Computed values

Task: estimate the r2SCAN meta-GGA result for EuAu<sub>2</sub>In<sub>4</sub> in Pnma, orthorhombic.
Answer: electron occupation of the 5s subshell per indium atom 1.2, band center ε_5s − E<sub>F</sub> of occupied In states -5.61 eV, electron occupation of the 5p subshell per indium atom 2.0 and band center ε_5p − E<sub>F</sub> of occupied In states -3.24 eV

Task: estimate the r2SCAN meta-GGA result for SrAg<sub>2</sub>Au in R3m, rhombohedral.
Answer: electron occupation of the 4d subshell per silver atom 9.9, band center ε_4d − E<sub>F</sub> of occupied Ag states -4.77 eV, electron occupation of the 5d subshell per gold atom 9.8 and band center ε_5d − E<sub>F</sub> of occupied Au states -4.38 eV

Task: estimate the r2SCAN+rVV10 result for Rb<sub>2</sub>OsBr<sub>4</sub>F<sub>2</sub> in C2/m, monoclinic.
Answer: electron occupation of the 4p subshell per rubidium atom 6.0, DOS-weighted average of E − E<sub>VBM</sub> over occupied Rb 4p states -10.24 eV, electron occupation of the 5d subshell per osmium atom 5.9, DOS-weighted average of E − E<sub>VBM</sub> over occupied Os 5d states -3.37 eV, electron occupation of the 4p subshell per bromine atom 5.4 and DOS-weighted average of E − E<sub>VBM</sub> over occupied Br 4p states -2.69 eV

Task: estimate the r2SCAN meta-GGA result for Y<sub>2</sub>RhAu in Amm2, orthorhombic.
Answer: electron occupation of the 4d subshell per yttrium atom 2.0, band center ε_4d − E<sub>F</sub> of occupied Y states -2.27 eV, electron occupation of the 4d subshell per rhodium atom 8.5, band center ε_4d − E<sub>F</sub> of occupied Rh states -2.07 eV, electron occupation of the 5d subshell per gold atom 9.5 and band center ε_5d − E<sub>F</sub> of occupied Au states -5.41 eV

Task: estimate the r2SCAN meta-GGA result for GdPdTl in P-62m, hexagonal.
Answer: electron occupation of the 6s subshell per thallium atom 1.3, band center ε_6s − E<sub>F</sub> of occupied Tl states -7.00 eV, electron occupation of the 6p subshell per thallium atom 2.1 and band center ε_6p − E<sub>F</sub> of occupied Tl states -2.27 eV

Task: estimate the r2SCAN meta-GGA result for LaLuO<sub>3</sub> (lanthanum lutetium oxide) in Pnma, orthorhombic.
Answer: electron occupation of the 4f subshell per lutetium atom 14, DOS-weighted average of E − E<sub>VBM</sub> over occupied Lu 4f states -1.42 eV, electron occupation of the 2p subshell per oxygen atom 4.9 and DOS-weighted average of E − E<sub>VBM</sub> over occupied O 2p states -1.81 eV

Q: What does r2SCAN+rVV10 give for Mn<sub>2</sub>VSe<sub>6</sub> in C2/m, monoclinic?
A: The electron occupation of the 3d subshell per manganese atom is 5.3, the band center ε_3d − E<sub>F</sub> of occupied Mn states is -3.47 eV, the electron occupation of the 3d subshell per vanadium atom is 3.7, the band center ε_3d − E<sub>F</sub> of occupied V states is -1.98 eV, the electron occupation of the 4p subshell per selenium atom is 4.5 and the band center ε_4p − E<sub>F</sub> of occupied Se states is -3.01 eV.

Q: What does r2SCAN meta-GGA give for MoCo<sub>5</sub> in P-62m, hexagonal?
A: The electron occupation of the 4d subshell per molybdenum atom is 5.4, the band center ε_4d − E<sub>F</sub> of occupied Mo states is -3.25 eV, the electron occupation of the 3d subshell per cobalt atom is 7.8 and the band center ε_3d − E<sub>F</sub> of occupied Co states is -2.46 eV.

Q: What does r2SCAN meta-GGA give for Sr2LaAg3 in Cmmm?
A: The electron occupation of the 5d subshell per lanthanum atom is 2.6, the band center ε_5d − E<sub>F</sub> of occupied La states is -1.64 eV, the electron occupation of the 4f subshell per lanthanum atom is 0.1, the band center ε_4f − E<sub>F</sub> of occupied La states is -1.81 eV, the electron occupation of the 4d subshell per silver atom is 9.8 and the band center ε_4d − E<sub>F</sub> of occupied Ag states is -4.97 eV.

Task: estimate the r2SCAN meta-GGA result for Zr2SbP in P63/mmc.
Answer: electron occupation of the 3p subshell per phosphorus atom 3.7 and band center ε_3p − E<sub>F</sub> of occupied P states -4.08 eV

Q: What does r2SCAN meta-GGA give for Ba2ReO3N in Cmcm?
A: The electron occupation of the 2p subshell per nitrogen atom is 4.0 and the band center ε_2p − E<sub>F</sub> of occupied N states is -4.97 eV.

Q: What does r2SCAN meta-GGA give for Ca<sub>2</sub>Ir<sub>3</sub>PtGe<sub>4</sub> in P-4m2, tetragonal?
A: The electron occupation of the 5d subshell per iridium atom is 8.2, the band center ε_5d − E<sub>F</sub> of occupied Ir states is -3.09 eV, the electron occupation of the 5d subshell per platinum atom is 9.0, the band center ε_5d − E<sub>F</sub> of occupied Pt states is -4.20 eV, the electron occupation of the 4s subshell per germanium atom is 1.5 and the band center ε_4s − E<sub>F</sub> of occupied Ge states is -9.51 eV.

Q: What does r2SCAN+rVV10 give for La<sub>3</sub>Bi<sub>2</sub>Se in Immm, orthorhombic?
A: The electron occupation of the 5d subshell per lanthanum atom is 2.0, the electron occupation of the 4f subshell per lanthanum atom is 0.2, the band center ε_4f − E<sub>F</sub> of occupied La states is -1.93 eV, the electron occupation of the 6s subshell per bismuth atom is 1.6, the band center ε_6s − E<sub>F</sub> of occupied Bi states is -10.85 eV and the electron occupation of the 6p subshell per bismuth atom is 3.7.

Task: estimate the r2SCAN+rVV10 result for Cs<sub>2</sub>Ag<sub>2</sub>ZrS<sub>4</sub> in C222, orthorhombic.
Answer: electron occupation of the 5p subshell per cesium atom 6.0, DOS-weighted average of E − E<sub>VBM</sub> over occupied Cs 5p states -8.14 eV, electron occupation of the 4d subshell per silver atom 9.8, DOS-weighted average of E − E<sub>VBM</sub> over occupied Ag 4d states -3.33 eV, electron occupation of the 4d subshell per zirconium atom 2.9 and electron occupation of the 3p subshell per sulfur atom 4.9

Task: estimate the r2SCAN meta-GGA result for Nb2MnPd in P4/mmm.
Answer: electron occupation of the 4d subshell per niobium atom 4.3, band center ε_4d − E<sub>F</sub> of occupied Nb states -2.16 eV, electron occupation of the 3d subshell per manganese atom 5.5, band center ε_3d − E<sub>F</sub> of occupied Mn states -2.78 eV, electron occupation of the 4d subshell per palladium atom 9.2 and band center ε_4d − E<sub>F</sub> of occupied Pd states -3.62 eV

Task: estimate the r2SCAN meta-GGA result for CaAcSnN3 in Pmmn.
Answer: electron occupation of the 6d subshell per actinium atom 1.4, DOS-weighted average of E − E<sub>VBM</sub> over occupied Ac 6d states -2.55 eV, electron occupation of the 5f subshell per actinium atom 0.5, DOS-weighted average of E − E<sub>VBM</sub> over occupied Ac 5f states -2.21 eV, electron occupation of the 5s subshell per tin atom 1.0 and DOS-weighted average of E − E<sub>VBM</sub> over occupied Sn 5s states -8.46 eV